Simulation summary

With r²SCAN, we obtain for ZrTi5S8 (Cmmm) an a-axis lattice constant of 7.003 Å, a unit cell dimension b of 9.745 Å, a lattice constant c of 7.036 Å, a ρ of 4.061 g cm⁻³, an average nearest-neighbor distance of 2.455 Å and a smallest first-neighbour distance of titanium of 2.430 Å.

With r²SCAN, we obtain for CaNiSn (P4/nmm) (+2% uniaxial strain along [001]) an average DOS within approximately ±0.2 eV of the Fermi level of 0.705 states/eV per atom, a total energy per atom referenced to zero strain of 1.923 meV atom⁻¹ and a tension-positive uniaxial stress of 1.456 GPa.